First-principles data

Formula & Case & Functional & Normal stress σn (ε = 0%) [GPa] & Normal stress σn (ε = 3%) [GPa] & Normal stress σn (ε = 6%) [GPa] & Normal stress σn (ε = 9%) [GPa] & Normal stress σn (ε = 12%) [GPa] & Normal stress σn (ε = 15%) [GPa] \\
\hline
a perfect crystal of fcc Cu & pulled normal to (-1-15) at 0 K with the lateral lattice held and no shear, in its smallest cell, which allows no slip, tension positive & DFT (PBEsol) & 0.0 & 5.8 & 10.6 & 14.6 & 17.9 & 20.5 \\